Crystal  Case  Theory  Remark  Result
RuCl2(CO)3(a) → RuCl(CO)3(a) + Cl(a) on the Ru(0001) surface with a preadsorbed chlorine density of 3.9 atoms/nm²  1.02 nm² cell  harmonic transition-state theory on optB88-vdW//rev-vdW-DF2  the same calculation in rev-vdW-DF2 missed its lab check on clean surfaces' barriers; the layer rearranges into a higher form than its reference, and a lower one may exist; may be too fast, as any rise to the separated fragments isn't counted  log10 of the forward rate constant in s⁻¹ at 200 °C 10.3; log10 of the forward rate constant in s⁻¹ at 300 °C 10.6; log10 of the forward rate constant in s⁻¹ at 400 °C 10.8
diffusion of the Si vacancy along the coincidence interface of C54 TiSi2(001) with Ta-terminated WC-type TaN(0001)  matched at 7:19 surface cells, rotated by 4.2°, TaN strained by -1.2% and -1.8%, with a the shortest axis and c the longest  r2SCAN  this method missed its lab check; an idealized interface; the host has moments that may be an artifact  defect formation energy at the boundary minus that of the same defect in bulk TiSi2 -1.56 eV